With DFT-PBEsol, we obtain for CeSi2 (I41/amd) a log10 of the Kondo temperature in K of 3.0, a share of the time for which Ce's 4f shell is empty, in the Kondo model of 13 % and a mean strength of the 4f shell's mixing over the 3 eV below the Fermi level of 96 meV.